Within LDA, BaFe2PAs (I4mm) (remark: doubtful: it includes the strain energy of another functional's geometry) is found to have a formation enthalpy of -0.83 eV atom⁻¹.
Sr6Ca3La5 (#6) was studied in MS2 (remark: doubtful: it includes the strain energy of another functional's geometry), where its formation enthalpy equals 0.16 eV atom⁻¹.
Within vdW-DF-cx, Mn2P2As3Br2Cl (#8) (remark: doubtful: it includes the strain energy of another functional's geometry) is found to have a formation enthalpy of -0.26 eV atom⁻¹.
Sc2O3 (#164) was studied in PBEsol, where its formation enthalpy equals -3.53 eV atom⁻¹. Experimentally, Sc2O3 (Ia-3) has a formation enthalpy of -455.4 kcal/mol (298 K).
Within MACE-MPA-0+D3(BJ) (machine-learned potential), Ge2N2O (#36) is found to have a formation enthalpy of -0.69 eV atom⁻¹.
Within LDA, In4B2P3As3 (#8) is found to have a formation enthalpy of -0.02 eV atom⁻¹.
Within LDA, NbMoSe4 (#59) (remark: doubtful: it includes the strain energy of another functional's geometry) is found to have a formation enthalpy of -0.78 eV atom⁻¹.
MgCdZnO3 (#8) was studied in PBEsol+D3(BJ) (remark: doubtful: it includes the strain energy of another functional's geometry), where its formation enthalpy equals -1.73 eV atom⁻¹.
TiSiO4 (I41md) was studied in MACE-MPA-0 (machine-learned potential), where its formation enthalpy equals -2.92 eV atom⁻¹.
ZrRuN2 (#166) was studied in PBE, where its formation enthalpy equals -0.71 eV atom⁻¹.
SnGeBi4Te8 (#12) was studied in rev-vdW-DF2, where its formation enthalpy equals -0.22 eV atom⁻¹.
Within LDA, HfCoNiSi2 (#119) (remark: doubtful: it includes the strain energy of another functional's geometry) is found to have a formation enthalpy of -0.80 eV atom⁻¹.
Within PBEsol, Al2Ga2Sb3Bi (#25) is found to have a formation enthalpy of -0.06 eV atom⁻¹.
CaMnSi (#129) was studied in MACE-MPA-0 (machine-learned potential), where its formation enthalpy equals -0.39 eV atom⁻¹.
Within LDA, Sn3S2Se4 (#8) is found to have a formation enthalpy of -0.37 eV atom⁻¹.
Within LDA, ZrTa2Ga9 (#12) (remark: doubtful: it includes the strain energy of another functional's geometry) is found to have a formation enthalpy of -0.33 eV atom⁻¹.